a rearranged form of hydroxylated hexagonal La2O3(0001), with OH, after adsorbing 5.0 HF per nm² (1.20 nm² cell) was studied in r²SCAN+rVV10 (remark: a rebuilt layer, which a real surface needn't reach), where its lowest unoccupied state in the upper half of the slab, referenced to the vacuum level equals -1.23 eV.
A substitutional iron impurity at the germanium site in argutite (germanium dioxide) (net spin 3 μB at charge +1 and 2 μB at charge 0) was studied in HISS (remark: this method missed its lab check), where its (+1/0) donor level above the valence band equals 0.34 eV and its (+1/0) donor level below the conduction band equals 4.70 eV.
the reactant complex of the gas-phase addition MoO2(acac)2 + CH3OH → MoO(CH3O)(acac)2(OH) (singlet; acac: acetylacetonate) was studied in ωB97X-D3(BJ), where its H-O bond length (bond that breaks during the reaction) equals 0.97 Å, its bond order (Mayer) of the H–O bond broken on going from reactants to products equals 0.96, its d(Mo–O) for the bond formed by the reaction equals 4.07 Å, its Mayer bond order of the Mo–O bond formed in the reaction equals 0.00, its d(H–O) for the bond formed by the reaction equals 1.96 Å and its Mayer bond order of the H–O bond formed in the reaction equals 0.04.
An O atom (bonded to 2 Si at 1.64 to 1.65 Å with an angle of 137°; 2.6 Å from the defect's centre; 0.2 Å into the Si0.75Ge0.25 from the Si0.75Ge0.25/SiO2 interface at the channel's lower face) at interstitial H (charge +1; 1.4 Å into the amorphous SiO2 from the Si0.75Ge0.25/SiO2 interface at the channel's lower face) in a stack of HfO2/SiO2 on Si0.75Ge0.25(001) strained to Si was studied in PBEsol ΔSCF on HSE06 geometries (remark: atoms' shifts narrowly missed their lab check; one small model of the interface; the alloy is an ordered stand-in; not converged with the cell's size; includes this model's interface dipole), where its ΔEB(O 1s) relative to the average inside the defect-free amorphous SiO₂ on the upper channel surface equals -1.08 eV, its ground-state part of the O 1s core-level binding-energy shift vs. the average line in defect-free a-SiO₂ on the channel's upper face equals 0.18 eV and its final-state (core-hole screening) term of the O 1s binding-energy shift relative to the average line in the amorphous SiO₂ on the channel's top face without the defect equals -1.26 eV.
Within r²SCAN-D4/SMD//B3LYP-D4, the aqueous cleavage of the Ge-Ge bond of Ge(OH)2F-GeH3 (a cluster model of germanium) by water (3 further explicit waters, in pure water, associative path) (remark: this method missed its lab check; the change with temperature is unreliable; ωB97M-V's barriers for Ge and SiGe are far above those from measured etch rates) is found to have a decadic logarithm of the Eyring–Polanyi rate per bond in s⁻¹ at 80 °C in neat water of -10.6 and a decadic logarithm of the Eyring–Polanyi rate per bond in s⁻¹ at 160 °C in neat water of -7.8.
γ-InSe (R3m) with Cd on 6.25% of the In sites (1.1×10²¹ cm⁻³) (bulk layered crystal, periodic array of neutral dopants, site beside 3 Se and 1 In (in its layer's lower half, along z), at the undoped r2SCAN+rVV10 lattice, site symmetry 3m, no spin-orbit coupling) was studied in TASK on r²SCAN+rVV10 geometries (remark: not checked against measurements; another form is close in energy, and other methods may prefer it), where its projection of the CBM state onto Cd equals 0.8 % and its CB edge exchange splitting (minority spin minus majority spin) equals 0.007 eV.
Within r²SCAN+rVV10, the reaction F(g) → F(surface) on F/Ir(100) with 0.9 F atoms nm⁻² adsorbed on the originally clean surface (1.18 nm² cell) (remark: this method missed its lab check) is found to have a mean reaction energy between zero coverage and this coverage of -3.84 eV.
The complex formed by substitutional sulfur and substitutional indium in silicon (net spin 0 μB at charge +1 and 1 μB at charge 0) was studied in r2SCAN meta-GGA (remark: such barriers missed their lab check, and real ones can be far lower), where its Eb (Marcus), electron capture, q = +1 equals 0.08 eV, its classical activation energy for hole capture at charge 0, from the CC diagram equals 1.74 eV and its Marcus barrier for hole capture in charge state 0 equals 2.06 eV.
Within r²SCAN with HSE06 band edges, a substitutional cobalt impurity at the aluminum site in cubic Ga₃AlP₄ (gallium aluminum phosphide) (P4̄3m) (an ordered alloy, with the pure elements as reservoirs) (remark: not checked against measurements) is found to have a formation energy (EF = Eg/2) of 1.65 eV and a stable charge state q at midgap EF of -1 e.
Within HSE06 on r²SCAN geometries, an O atom (bonded to 1 In and 2 Zn; 2.84 Å from the defect) at interstitial H (charge -1; as H on metal; nearest metals Zn at 1.6 Å, In at 2.0 Å, Zn at 2.4 Å, Zn at 2.7 Å and Zn at 3.1 Å) in amorphous oxide of In and Zn in the atomic ratio 1:1 (remark: such values missed their lab check; a learned potential made the glass; usually not the lowest form at this charge; includes a lasting rearrangement of the glass) is found to have a nuclear quadrupole coupling constant C_Q of ¹⁷O of 3.83 MHz.
Ni_6/AlN(101̄0) (clean surface) (lowest form found, unreacted with the surface) was studied in rev-vdW-DF2 (remark: the same calculation in r2SCAN+rVV10 missed its lab check), where its energy per atom to break the cluster up completely into isolated adatoms on the surface equals 0.81 eV and its E_detach (one atom to an isolated adatom) equals 0.88 eV.
Within r2SCAN meta-GGA, B trapped at a vacancy of N in TiAlN2 (I41/amd) (B next to 3 Ti and 3 Al, including the vacancy's formation, B taken from B2H6 with release of H2, removed N referred to the pure element) (remark: not checked against measurements) is found to have a dissolution energy neglecting zero-point vibrations of 3.91 eV and a ZPE-corrected solution energy of 3.61 eV.
Within r²SCAN+rVV10//rev-vdW-DF2, the reaction Pt(MeCp)(CH3)3* → Pt(cyclo[C(CH2)CHCHCHCH])(CH3)3* + H* on Pt(111) (remark: this method puts whole depositions too far uphill; an adsorbate's ring lies on the surface, and has nearly left its metal) is found to have a ΔE of reaction with adsorbates at infinite separation of -1.67 eV.
A substitutional lead impurity at the gallium site in β-gallium oxide (octahedral Ga site, charge +1) was studied in r2SCAN meta-GGA, where its on-site spring constant k_min of lead in the most compliant direction equals 19.1 eV/Å², its on-site IFC of Pb (intermediate axis) equals 26.6 eV/Å² and its Pb self-force constant along the stiffest principal axis equals 30.9 eV/Å².
One H2 molecule in vitreous Zr₂Al₂O₇ (at one cell's lowest site, centred 2.38 Å from the nearest atom of the undisturbed glass, closest contact H to O 2.11 Å) was studied in r²SCAN+rVV10 (remark: not checked against measurements; a learned potential made the glass; for the intact gas, which may also react with the glass), where its solution energy (relative to the free gas, negative if bound) equals 0.11 eV and its zero-point energy (ZPE) contribution to the energy of solution equals 0.15 eV.
A substitutional fluorine impurity at the oxygen site in sinoite (disilicon dinitride oxide) (net spin 1 μB at charge 0 and 0 μB at charge -1, in a metastable form at charge -1) was studied in HSE06 hybrid DFT (remark: one charge is never the lowest (negative U); from an extrapolated curve; such barriers missed their lab check, and real ones can be far lower), where its classical activation energy for hole capture at charge -1, from the CC diagram equals 2.29 eV.
Mo segregated to the Σ3 (111)[11̄0] symmetric tilt GB in body-centred cubic W (substituting for W, 2.87 solute atoms per nm²) was studied in PBEsol+SOC + Landauer transport (remark: the same calculation in r2SCAN missed its lab check on pure metals' clean boundaries; may not be converged), where its additional specific resistance due to the solute equals 0.030 fΩ m², its specific resistance equals 1.47 fΩ m², its average reflection probability R equals 53.8 % and its ballistic Landauer conductance per unit area equals 0.3657 ×10¹⁵ S/m².
Within PBEsol with a finer k-mesh on r²SCAN+rVV10 geometries, a wurtzite Al₀.₆₇Sc₀.₃₃N(0001) capacitor with short-circuited Pt(111) electrodes (8 cation planes thick, ordered alloy with zigzag chains of the rarer cation, fcc Pt strained to fit the film, abrupt single-domain model, with Sc in place of all the outermost cations at its top interface, at the bottom electrode) (remark: the same calculation in r2SCAN+rVV10 missed its lab check; a band edge may be pinned at the Fermi level; includes any change in the interface's bonding) is found to have a ferroelectric modulation of the electron barrier height (polarisation away from minus towards the electrode) of -0.14 eV.
Co replacing C at the 90° Lomer dislocation in cubic carbon (Fd3̄m) (Burgers vector 1/2⟨110⟩, line along ⟨110⟩, glide plane (001), core structure: 5/7 ring, one defect per 10.1 Å of line) was studied in r2SCAN meta-GGA (remark: the crystal between the cell's cores is strongly sheared), where its shortest interatomic distance from Co in the bulk crystal (charge state 0) equals 1.73 Å, its q_Löwdin(Co), bulk, defect charge 0 equals 0.88 e, its Hirshfeld magnetic moment of Co in the bulk in charge state 0 equals 0.50 μB and its ΔV_rel (bulk, q = 0) equals 7.9 Å3.
the O*-driven removal of the hfac ligand from Rh(hfac)* as adsorbed CF₃C(O)₂CHC(CF₃)O on rhodium(100), leaving Rh* (hfac: hexafluoroacetylacetonate) was studied in optB88-vdW//rev-vdW-DF2 (remark: the same calculation in rev-vdW-DF2 missed its lab check; a bond is so stretched that an adsorbate may be little more than its pieces; the saddle is only one stage's, and another may be higher; the barrier may be too low, as DFT didn't follow the whole path; the barrier may be far too high, as the path may not begin at the reactant's lowest pose; DFT didn't follow the whole path), where its Ea relative to separately adsorbed reactants equals 1.43 eV.
Within ωB97X-D3(BJ), the reactant complex of the gas-phase protolysis Ta(CH3O)2Cl3 + CH3OH → Ta(CH3O)3Cl2 + HCl (singlet) is found to have an entropy change from the isolated reactants at 298 K and 1 bar of -155.7 J/(mol K) and an overall charge on the first reactant's atoms by Hirshfeld (stockholder) partitioning of -0.19 e.
the aqueous cleavage of the Si-O bond of Si(OH)F2-OH by two HF (3 further explicit waters, etchant at 1 mol/L, its parts already together, associative path) was studied in r²SCAN-D4/SMD//B3LYP-D4 (remark: this method missed its lab check), where its ΔGRC relative to isolated reactants (T = 25 °C) equals 11.1 kJ/mol, its Gibbs free energy of the first transition state (Si-F bond formation and 2 H transfers) relative to the separated reactants at 25 °C equals 30.6 kJ/mol, its ΔG for forming the first intermediate, an adduct, from the separate reactants at 25 °C equals 2.6 kJ/mol, its relative Gibbs energy of the adduct INT2 (25 °C, separated reactants as zero) equals 6.2 kJ/mol, its free energy of the third transition state (Si-O bond breaking) with respect to the isolated reactants at 25 °C equals 32.3 kJ/mol and its ΔG of the product complex vs. separated reactants (25 °C) equals -19.1 kJ/mol.
BP (F-43m) with Si on 6.25% of the P sites (2.7×10²¹ cm⁻³) (periodic array of neutral dopants, at the undoped r2SCAN lattice, no spin-orbit coupling) was studied in LAK on r²SCAN geometries (remark: not checked against measurements), where its E_VBM − EF of the pure host at equal hole concentration with a homogeneous compensating background charge equals 0.554 eV.
An O atom (neighbours In at 2.06 Å (which has 6 O), In at 2.08 Å (5 O), Zn at 2.09 Å (5 O), Zn at 2.20 Å (5 O)) in amorphous indium gallium zinc oxide with an atomic ratio of In:Ga:Zn = 2:1:2 (defect-free, quenched sample 5, 1 eV broadening, energy scale calibrated to ZnO's measured peak) was studied in LAK with a full core hole on r²SCAN geometries (remark: such values missed their lab check; a learned potential made the glass), where its photon energy at which the O K-edge absorption cross section first reaches 0.25 Mb equals 531.38 eV, its centroid energy of the O K-edge absorption spectrum between 528 and 548 eV equals 538.49 eV, its photon energy of the 1st of 3 absorption maxima at the oxygen K edge equals 534.6 eV, its O K-edge NEXAFS peak energy (2nd peak out of 3) equals 537.9 eV and its O K-edge photoabsorption peak location (no. 3 of 3) equals 540.6 eV.